Computed values

Pt(111)/w-AlN(0001)/Pt(111) capacitor in short circuit, 8 cation planes thick, fcc Pt strained to fit the film, abrupt single-domain model, with 1/3 N removed for each outermost cation at its top interface, polarized away from the top interface; PBEsol on r²SCAN+rVV10 geometries (remark: not checked against measurements; an electrode reconstructed); out-of-plane internal field E_int in the film (positive if parallel to the polarization): 2.8 MV/cm